Calculated properties

Ba2SrRuO5 (Immm) | HSE06 | net magnetization 0.04 μ_B/atom
MoCr3Rh4 (I4/mmm) | PBEsol (remark: not the ground state) | net magnetization 0.07 μ_B/atom